Compound & Space group & Functional & Result \\
\hline
MnFe(BO3)2 & P-1 & r2SCAN+U & second-order elastic constant C$_{11}$ 437 GPa; second-order elastic constant C$_{12}$ 136 GPa; second-order elastic constant C$_{13}$ 111 GPa; second-order elastic constant C$_{22}$ 323 GPa; second-order elastic constant C$_{23}$ 93.2 GPa; second-order elastic constant C$_{33}$ 234 GPa \\
Cs$_4$K$_2$CuSi$_2$O$_8$ & P4$_2$/mnm, tetragonal & r2SCAN & second-order elastic constant C$_{11}$ 55.8 GPa; second-order elastic constant C$_{12}$ 40.0 GPa; second-order elastic constant C$_{13}$ 25.3 GPa; second-order elastic constant C$_{33}$ 77.8 GPa; second-order elastic constant C$_{44}$ 13.3 GPa; second-order elastic constant C$_{66}$ 33.8 GPa \\